With r²SCAN, we obtain for Na₃Pb₂US₆ in C2/m, No. 12 a mean Bader charge on sodium atoms of 0.87 e, a mean Bader charge on lead atoms of 1.07 e, a mean Bader charge on uranium atoms of 2.18 e and a mean Bader charge on sulfur atoms of -1.16 e.
Calculations on FeNi$_{5}$Pt$_{6}$ in Cmmm with r²SCAN yield a mean Bader charge on iron atoms of 0.94 e, a mean Bader charge on nickel atoms of 0.40 e and a mean Bader charge on platinum atoms of -0.49 e.
With r²SCAN, we obtain for LiAuF$_{5}$ in P$\bar{1}$ a mean Bader charge on lithium atoms of 0.92 e, a mean Bader charge on gold atoms of 1.89 e and a mean Bader charge on fluorine atoms of -0.56 e.
With r2SCAN+rVV10, we obtain for Am$_{2}$AtBr$_{3}$ in P6$_{3}$mc a mean Bader charge on americium atoms of 1.44 e, a mean Bader charge on astatine atoms of -0.64 e and a mean Bader charge on bromine atoms of -0.75 e.
Calculations on Sc$_{4}$Ti$_{2}$Si$_{3}$C$_{3}$ in C2/c with r²SCAN yield a mean Bader charge on scandium atoms of 1.65 e, a mean Bader charge on titanium atoms of 1.59 e, a mean Bader charge on silicon atoms of -1.16 e and a mean Bader charge on carbon atoms of -2.10 e.
Calculations on C$_{16}$H$_{14}$BrNO$_{2}$ in P2$_{1}$ with r2SCAN+rVV10 yield a mean Bader charge on carbon atoms of 0.18 e, a mean Bader charge on hydrogen atoms of 0.06 e, a mean Bader charge on oxygen atoms of -1.16 e, a mean Bader charge on nitrogen atoms of -1.30 e and a mean Bader charge on bromine atoms of -0.09 e.
Calculations on NaHg$_{6}$In in Cmmm with r²SCAN yield a mean Bader charge on sodium atoms of 0.83 e, a mean Bader charge on mercury atoms of -0.21 e and a mean Bader charge on indium atoms of 0.45 e.
With r²SCAN, we obtain for Mg$_{3}$CoPt$_{12}$ in P4/mmm a mean Bader charge on magnesium atoms of 1.66 e, a mean Bader charge on cobalt atoms of 0.79 e and a mean Bader charge on platinum atoms of -0.48 e.
With r²SCAN, we obtain for Ta$_{2}$WRh in P4/mmm a mean Bader charge on tantalum atoms of 0.99 e, a mean Bader charge on tungsten atoms of -0.72 e and a mean Bader charge on rhodium atoms of -1.27 e.
Calculations on CaNi in R-3m with r2SCAN+rVV10 yield a mean Bader charge on calcium atoms of 0.99 e and a mean Bader charge on nickel atoms of -0.99 e.
With r2SCAN+U, we obtain for Sr$_{2}$Cu$_{3}$O$_{4}$Br$_{2}$ in I4/mmm a mean Bader charge on strontium atoms of 1.61 e, a mean Bader charge on copper atoms of 1.12 e, a mean Bader charge on oxygen atoms of -1.25 e and a mean Bader charge on bromine atoms of -0.80 e.
With r2SCAN+U+rVV10, we obtain for FeIBr$_{5}$ in C2/c a mean Bader charge on iron atoms of 1.38 e, a mean Bader charge on iodine atoms of 0.54 e and a mean Bader charge on bromine atoms of -0.38 e.
Calculations on Rb2MnInBr6 in Fm-3m with r2SCAN+U+rVV10 yield a mean Bader charge on rubidium atoms of 0.89 e, a mean Bader charge on manganese atoms of 1.32 e, a mean Bader charge on indium atoms of 1.14 e and a mean Bader charge on bromine atoms of -0.71 e.
With r²SCAN, we obtain for Fe$_{4}$Pd$_{5}$Pt$_{4}$ in I4/m a mean Bader charge on iron atoms of 0.88 e, a mean Bader charge on palladium atoms of -0.28 e and a mean Bader charge on platinum atoms of -0.53 e.
Calculations on ScSbO$_{4}$ in I4$_{1}$md with r²SCAN yield a mean Bader charge on scandium atoms of 2.16 e, a mean Bader charge on antimony atoms of 3.09 e and a mean Bader charge on oxygen atoms of -1.31 e.
Calculations on CoNi$_{4}$Rh$_{2}$Ir in P2/m with r²SCAN yield a mean Bader charge on cobalt atoms of 0.33 e, a mean Bader charge on nickel atoms of 0.15 e, a mean Bader charge on rhodium atoms of -0.19 e and a mean Bader charge on iridium atoms of -0.55 e.
With r²SCAN, we obtain for ZrMo2Mn9 in Cm a mean Bader charge on zirconium atoms of 1.46 e, a mean Bader charge on molybdenum atoms of 0.14 e and a mean Bader charge on manganese atoms of -0.19 e.
Calculations on Tl3OBr in P63/mmc with r2SCAN+rVV10 yield a mean Bader charge on thallium atoms of 0.63 e, a mean Bader charge on oxygen atoms of -1.18 e and a mean Bader charge on bromine atoms of -0.69 e.
With r2SCAN+rVV10, we obtain for BaMg2ZnSe4 in Cmcm a mean Bader charge on barium atoms of 1.44 e, a mean Bader charge on magnesium atoms of 1.69 e, a mean Bader charge on zinc atoms of 0.77 e and a mean Bader charge on selenium atoms of -1.40 e.
Calculations on KLiSnSe$_{2}$ in C2/m with r2SCAN+rVV10 yield a mean Bader charge on potassium atoms of 0.82 e, a mean Bader charge on lithium atoms of 0.87 e, a mean Bader charge on tin atoms of 0.72 e and a mean Bader charge on selenium atoms of -1.20 e.
Calculations on CaYCu$_{2}$ in Fm$\bar{3}$m with r²SCAN yield a mean Bader charge on calcium atoms of 1.27 e, a mean Bader charge on yttrium atoms of 1.49 e and a mean Bader charge on copper atoms of -1.38 e.
Calculations on Ag$_{5}$Ga$_{4}$ in Immm with r²SCAN yield a mean Bader charge on silver atoms of -0.11 e and a mean Bader charge on gallium atoms of 0.14 e.
Calculations on Ca2La3Sn3 in P63/mcm with r²SCAN yield a mean Bader charge on calcium atoms of 1.32 e, a mean Bader charge on lanthanum atoms of 1.26 e and a mean Bader charge on tin atoms of -2.14 e.
With r2SCAN+U, we obtain for Zn$_{2}$CoO$_{4}$ in P4$_{1}$22 a mean Bader charge on zinc atoms of 1.36 e, a mean Bader charge on cobalt atoms of 1.69 e and a mean Bader charge on oxygen atoms of -1.10 e.